C28H22O2S4 (space group P2_1/c, monoclinic), 2 GPa by HSE06+D3(BJ) -> computed Eg 1.6 eV
C2Cl4N3P (space group Cmcm, orthorhombic), +1% equibiaxial strain in (001) by optB86b-vdW -> computed direct gap Eg,dir 3.767 eV